First-principles data

According to r2SCAN meta-GGA, an O atom (bonded to 2 In and 1 Ga; 2.76 Å from the defect) at an O vacancy holding one H (charge -1; as H on metal; the missing O was bonded to 2 In and 1 Ga; nearest metals Ga at 1.7 Å, In at 1.9 Å, Ga at 3.3 Å, Zn at 3.6 Å and In at 3.7 Å) in underdense amorphous InGaZnO4 of density 4.75 g/cm³ (remark: not checked against measurements; a learned potential made the glass; it may ionize in a larger cell; metals trap two of the electrons, and in HSE06 such forms are almost never as stable as charge +1; without the cell's charged background, about 0.2 eV higher per unit of positive charge; with the core hole its sign may differ) has an O 1s binding energy shift in the initial-state approximation, relative to the O mean in the pristine film of -0.07 eV and an initial-state O 1s core-level binding energy shift relative to the same atom in the defect-free structure of 0.09 eV.